Calculations on tetragonal AlAg (space group I4₁/amd, tetragonal) with DFT-LDA yield a theoretical energy band gap of 0.0 eV.